When RuNi$_5$ (001) (Pmmn) (t$_{film}$ = 10.0 Å) is calculated with r2SCAN+rVV10, the density of states within about 0.2 eV of the Fermi energy is 0.826 states/eV per atom, the spin polarisation near the Fermi level is -64.23 % and the max. atomic spin moment m$_s$ is 2.103 Bohr magnetons.
When Mg$_4$ZnSn$_3$ (110) (P4/mmm) (t$_{film}$ = 6.8 Å) is calculated with DFT (r2SCAN), the density of states within about 0.2 eV of the Fermi energy is 0.401 states/eV per atom.
We ran DFT (LDA) on the (100) surface of Cd6SSe5 (Cmmm) (8.4 Å film) and found that its work function Φ is 5.45 eV.
We ran HISS on a slab cut parallel to the (010) plane of Ti$_2$Al (roughly 9 angstroms thick) and found that its density of states within about 0.2 eV of the Fermi energy is 0.616 states/eV per atom.